{"formula": "Nb3In", "sg": "Pm-3n", "xc": "optB88-vdW", "DOS within ~0.4 eV of E_F [states/eV per atom]": 1.333}
{"formula": "Ta2NbN3", "sg": "P-6", "case": "Pb replacing Nb, substituted fraction x = 1/6", "xc": "LAK", "DOS within ~0.4 eV of E_F [states/eV per atom]": 0.163}
{"formula": "Zr4Pd4Cu4Ga2AlIn", "sg": "I-42m", "xc": "PBEsol", "DOS within ~0.4 eV of E_F [states/eV per atom]": 0.412, "mixing enthalpy with respect to P-4m2 Zr2Pd2Cu2GaAl and P-4m2 Zr2Pd2Cu2GaIn [meV atom⁻¹]": -7.109}
{"formula": "Mn3Sn", "sg": "Fm-3m", "xc": "r2SCAN", "remark": "not the ground state", "DOS within ~0.4 eV of E_F [states/eV per atom]": 0.819, "spin polarization P close to the Fermi level [%]": -56.71, "maximum local spin moment [Bohr magnetons]": 3.829, "experiment": "Mn3Sn (phase not stated): ordered moment = 3 μB (for Mn, approximate, non-collinear 120 degree order)"}
{"formula": "Zr3Ir2RhAl3", "sg": "P31m", "case": "neutral Al antisite on the Zr site, supercell of 27 atoms", "xc": "HISS", "DOS within ~0.4 eV of E_F [states/eV per atom]": 0.409}
{"formula": "titanium trialuminide", "sg": "I4/mmm", "xc": "optB86b-vdW", "DOS within ~0.4 eV of E_F [states/eV per atom]": 0.388}
{"formula": "ScCoGa3", "sg": "Pm-3m", "xc": "r2SCAN", "DOS within ~0.4 eV of E_F [states/eV per atom]": 0.440}
{"formula": "Nb3Ir", "sg": "Pm-3n", "case": "Sc substituting for Nb, 1 in 24", "xc": "PBEsol", "DOS within ~0.4 eV of E_F [states/eV per atom]": 0.738}
{"formula": "L12 CrPt3", "sg": "Pm-3m", "case": "Ag replacing Pt, substituted fraction x = 1/24", "xc": "HSEsol", "DOS within ~0.4 eV of E_F [states/eV per atom]": 0.688, "spin polarization P close to the Fermi level [%]": 28.86, "total magnetization of the cell [Bohr magnetons]": 25.95, "maximum local spin moment [Bohr magnetons]": 3.430}
{"formula": "CV2", "sg": "P-3m1", "case": "O replacing C, substituted fraction x = 1/9", "xc": "PBEsol", "DOS within ~0.4 eV of E_F [states/eV per atom]": 0.581}
{"formula": "Hf2MnIr", "sg": "P4/mmm", "xc": "PBEsol", "DOS within ~0.4 eV of E_F [states/eV per atom]": 0.454}
{"formula": "cubic Laves phase CaRh2", "case": "Mg replacing Ca, substituted fraction x = 1/8", "xc": "PBEsol", "DOS within ~0.4 eV of E_F [states/eV per atom]": 0.991}